Calculated properties

Q: What does mBEEF give for zinc blende SnGe (biaxially strained by -2.25% in the (110) plane)?
A: The density of states within about 0.2 eV of the Fermi level is 0.014 states/eV per atom, the energy relative to the unstrained cell is 13.26 meV/atom and the mean in-plane stress, positive in tension is -3.116 GPa.

Q: What does rev-vdW-DF2 give for YIrSi3 (I4mm)?
A: The density of states within about 0.2 eV of the Fermi level is 0.274 states/eV per atom.

Task: estimate the TM result for HfW2ZrSi4 (Pm).
Answer: density of states within about 0.2 eV of the Fermi level 0.259 states/eV per atom

Task: estimate the r2SCAN meta-GGA result for LaY4 (I4/m).
Answer: density of states within about 0.2 eV of the Fermi level 1.627 states/eV per atom, Drude plasma energy (mean over directions) 2.869 eV, Drude plasma energy (in the basal plane) 2.582 eV, Drude plasma energy (along c) 3.370 eV, resistivity times mean free path, ρλ (mean over directions) 16.83 10⁻¹⁶ Ω m² and resistivity times mean free path, ρλ (in the basal plane) 21.20 10⁻¹⁶ Ω m²

Task: estimate the r²SCAN+SOC result for W2Al (I4/mmm).
Answer: density of states within about 0.2 eV of the Fermi level 0.701 states/eV per atom and mean Fermi velocity 3.875 10⁵ m/s

Q: What does MN12-SX give for Au5Al3 (Cmmm)?
A: The density of states within about 0.2 eV of the Fermi level is 0.184 states/eV per atom.

Task: estimate the rev-vdW-DF2 result for BaAg2As2 (P4/mmm).
Answer: density of states within about 0.2 eV of the Fermi level 0.389 states/eV per atom

Task: estimate the r²SCAN+SOC result for BaMgAu2Zn (I-4m2).
Answer: density of states within about 0.2 eV of the Fermi level 0.407 states/eV per atom

Q: What does DFT-LDA give for SnTi2Se6 (C2/m)?
A: The density of states within about 0.2 eV of the Fermi level is 0.379 states/eV per atom.

Q: What does r2SCAN meta-GGA give for LuMo5 (P4/mmm) (+1% uniaxial strain along [100], other dimensions held)?
A: The density of states within about 0.2 eV of the Fermi level is 0.735 states/eV per atom, the energy relative to the unstrained cell is 1.836 meV/atom and the uniaxial stress, positive in tension is 3.492 GPa.

Task: estimate the DFT-LDA result for Ru3As2 (P-3m1) (on the lattice of Ru3P2).
Answer: density of states within about 0.2 eV of the Fermi level 0.514 states/eV per atom

Q: What does HSE06 hybrid DFT give for Mg2NiZn3 (R-3m)?
A: The density of states within about 0.2 eV of the Fermi level is 0.235 states/eV per atom.

Task: estimate the DFT (PBEsol) result for MgCu2Sn (P4/mmm).
Answer: density of states within about 0.2 eV of the Fermi level 0.298 states/eV per atom, shear modulus (Hill average) 29.70 GPa, Young's modulus (Hill average) 80.31 GPa, elastic constant C11 147.9 GPa, elastic constant C12 40.42 GPa and elastic constant C13 80.00 GPa

Task: estimate the DFT-LDA result for AuAsTe (Cm).
Answer: density of states within about 0.2 eV of the Fermi level 0.346 states/eV per atom

Task: estimate the HSE06 hybrid DFT result for L12 PtPd3.
Answer: density of states within about 0.2 eV of the Fermi level 1.304 states/eV per atom and mean Fermi velocity 3.258 10⁵ m/s

Q: What does rVV10 give for GeTe2 (I4/mmm) (remark: doubtful)?
A: The density of states within about 0.2 eV of the Fermi level is 0.443 states/eV per atom.

Q: What does LAK give for Sn3Se2 (I4/mmm)?
A: The density of states within about 0.2 eV of the Fermi level is 0.314 states/eV per atom.

Task: estimate the DFT (PBEsol) result for Ta2CrMn2V (C2/m).
Answer: density of states within about 0.2 eV of the Fermi level 1.113 states/eV per atom, spin polarisation near the Fermi level 15.80 %, shear modulus (Hill average) 85.48 GPa, Young's modulus (Hill average) 229.9 GPa, largest spin moment on one atom 0.715 μB and Poisson's ratio (Hill average) 0.344

Q: What does DFT (PBEsol) give for TiZn2Si (P4/mmm) (biaxially strained by +1% in the (001) plane)?
A: The density of states within about 0.2 eV of the Fermi level is 0.300 states/eV per atom, the mean Fermi velocity is 6.264 10⁵ m/s, the energy relative to the unstrained cell is 2.124 meV/atom and the mean in-plane stress, positive in tension is 2.670 GPa.

Q: What does HISS+SOC give for BaSr (Fd-3m)?
A: The density of states within about 0.2 eV of the Fermi level is 1.334 states/eV per atom and the mean Fermi velocity is 2.992 10⁵ m/s.

Q: What does HSE06 hybrid DFT give for Ti3CN2 (Immm)?
A: The density of states within about 0.2 eV of the Fermi level is 0.285 states/eV per atom.

Q: What does DFT (PBEsol) give for TiCu2Ir (P4mm) (keeping the TiCu2Al lattice)?
A: The density of states within about 0.2 eV of the Fermi level is 0.800 states/eV per atom, the mean Fermi velocity is 2.887 10⁵ m/s, the Drude plasma energy (mean over directions) is 4.125 eV, the Drude plasma energy (in the basal plane) is 3.933 eV, the Drude plasma energy (along c) is 4.485 eV and the resistivity times mean free path, ρλ (mean over directions) is 10.49 10⁻¹⁶ Ω m².

Task: estimate the r²SCAN+SOC result for CrGa (Cmcm).
Answer: density of states within about 0.2 eV of the Fermi level 0.843 states/eV per atom, largest spin moment on one atom 1.187 μB and largest orbital moment on one atom, in size 0.006 μB

Q: What does WC give for Mo3W3Pt2 (R32) (remark: doubtful)?
A: The density of states within about 0.2 eV of the Fermi level is 0.986 states/eV per atom.

Task: estimate the vdW-DF2 result for In2GaTe3 (P-3m1).
Answer: density of states within about 0.2 eV of the Fermi level 0.479 states/eV per atom, shear modulus (Hill average) 9.80 GPa, Young's modulus (Hill average) 26.01 GPa, elastic constant C11 42.72 GPa, elastic constant C12 22.27 GPa and elastic constant C13 16.43 GPa

Task: estimate the HSE12s+SOC result for BaAlAu2Zn (I-4m2).
Answer: density of states within about 0.2 eV of the Fermi level 0.410 states/eV per atom

Q: What does optB88-vdW give for Ti3CuAl2 (Pm)?
A: The density of states within about 0.2 eV of the Fermi level is 0.710 states/eV per atom.

Task: estimate the DFT-LDA result for HfZr2 (P-62m).
Answer: density of states within about 0.2 eV of the Fermi level 1.033 states/eV per atom

Task: estimate the DFT (PBEsol) result for PdPtF6 (R-3) (+1% uniaxial strain along [0001]).
Answer: density of states within about 0.2 eV of the Fermi level 1.164 states/eV per atom, energy relative to the unstrained cell 0.134 meV/atom and uniaxial stress, positive in tension 0.380 GPa

Q: What does rev-vdW-DF2 give for AgCuHgPbTe4 (I-4) (keeping the AgCuHgGeTe4 lattice)?
A: The density of states within about 0.2 eV of the Fermi level is 0.225 states/eV per atom.

Q: What does HSE06 hybrid DFT give for Y2In (P63/mmc) (+2.4% uniaxial strain along [1-100], other dimensions held)?
A: The density of states within about 0.2 eV of the Fermi level is 1.032 states/eV per atom, the energy relative to the unstrained cell is 4.360 meV/atom and the uniaxial stress, positive in tension is 1.964 GPa.

Task: estimate the rSCAN result for NiPtH6 (R-3).
Answer: density of states within about 0.2 eV of the Fermi level 0.151 states/eV per atom